DFT results

GaScN2 in R-3m, neutral V_Ga center, under +1% of biaxial strain in the (0001) plane ({111} on the underlying cubic axes), 28-atom cell / PBE / mean outward shift of the defect site's first shell of neighbours 0.156 Å / largest shift of a host atom 0.163 Å
SnMg2SiN4 in P2_1 / rev-vdW-DF2 (remark: doubtful: it includes the strain energy of another functional's geometry) / energy of formation -0.89 eV/atom
SiGe in C2/m / r2SCAN (remark: doubtful: it includes the strain energy of another functional's geometry) / energy of formation 0.01 eV/atom
Al2Mg in Cmmm, neutral V_Al center (site 3 of 3), 36-atom cell / r2SCAN / mean outward shift of the defect site's first shell of neighbours -0.033 Å / largest shift of a host atom 0.265 Å
orthorhombic SiSe2 in Ibam, Al substituting for Si, under +1% of biaxial strain in the (100) plane, 8.33% Al / LDA (remark: doubtful: the moment doesn't fit the electron count, so bands are partly filled on this k-mesh) / net spin moment of the cell 0.690 μB / largest spin moment on one atom 0.039 μB
CdZnTe2 in R3m, Mn substituting for Zn, 14.3% Mn / PBEsol / net spin moment of the cell 5 μB / largest spin moment on one atom 4.366 μB
SnRb2BrCl5 in I4mm / SevenNet-l3i5 (machine-learned potential) / volume 32.4 Å³/atom
CdI2-type PtSe2, Cl_Se center, under -2% of biaxial strain in the (0001) plane, 1 in 18 / PBE+D3(BJ) / lattice constant a 3.696 Å / lattice constant c 5.006 Å / mean distance from the doped site to its 3 nearest neighbours 2.581 Å / change in volume per atom 0.687 %
IrMnB2P2 in P1, S_B center (6-fold site), 1 in 12 / HSE06 / net spin moment of the cell 10.99 μB / largest spin moment on one atom 3.238 μB
CrBr3 in R-3, ultrathin sheet, 1 layer / r²SCAN+rVV10 / largest spin moment on one atom 3.042 μB
Hf2SSe2Te in Pm, ultrathin sheet, 2 layers / PBE+D3(BJ) (remark: doubtful) / density of states within about 0.2 eV of the Fermi level 0.100 states/eV per atom
ZnHg2Cd2Te5 (11-20) in R3m, 9.3 Å film / LDA / electron affinity 4.28 eV
Zr5HfN6 in P-6m2, neutral V_N center (site 2 of 3), 36-atom cell, from the pure elements / PBE / defect formation energy 3.13 eV
SnCd3Te4 in P4/mmm, Bi_Sn center, 1 in 4 / PBE (remark: doubtful) / density of states within about 0.4 eV of the Fermi level 0.205 states/eV per atom
wurtzite CdTe in P63mc, (11-20) surface, 6.9 Å film / PBE0@PBE / electron affinity 3.13 eV; vs experimental value: CdTe (F-43m): electron affinity = 4.28 eV (p-type)
TaAsP (010) in C2/m, 5.0 Å film / PBEsol / work function 4.59 eV